DFT results

| Crystal | Method | Shortest distance to an Rh atom at the most stable adsorption site [angstrom] | Height above the topmost atom of the clean surface at the most stable adsorption site [angstrom] | q_Bader at the most stable adsorption site [e] | Magnitude of the Hirshfeld atomic spin population N↑ − N↓ of the adatom at the minimum-energy site [μ_B] | hcp−fcc hollow-site energy difference [eV] |
|---|---|---|---|---|---|---|
| Cl adatom on Rh(111) | DFT-PBEsol | 2.39 | 1.82 | -0.35 | 0.00 | 0.094 |